DFT results

rev-vdW-DF2 gives the band of the O-H stretch of OH bonded to Si (one mode per cell) at the reacting site before the step Hf-O-H* + HfCl4 → Hf-O-HfCl3* + HCl (earlier: HfCl4 binds at O-H and loses Cl as HCl, then H2O replaces the grafted group's Cl with OH, releasing HCl (three times)) on (101)-oriented alpha-cristobalite SiO2 with 4.9 Q3 Si-OH surface sites per nm² (computational cell 1.6 nm² in area) a mean length of the bonds involved in the stretch of 0.974 Å.